Calculated properties

tetragonal lithium carbodiimide in No. 139 was studied in PET-OMat-S (machine-learned potential), where its lowest q = 0 optical phonon frequency ν_opt (minus sign if imaginary) equals 285.4 cm^-1. TaWMoIr in F-43m was studied in DFT-PBEsol, where its lowest q = 0 optical phonon frequency ν_opt (minus sign if imaginary) equals 86.18 cm^-1. Within PET-OMat-S (machine-learned potential), WMo5Pt2 in P-4m2 is found to have a lowest q = 0 optical phonon frequency ν_opt (minus sign if imaginary) of 80.88 cm^-1. Within PET-OMAD-S (machine-learned potential), tetragonal HfZrTiN3 in No. 107 is found to have a lowest q = 0 optical phonon frequency ν_opt (minus sign if imaginary) of 143.7 cm^-1.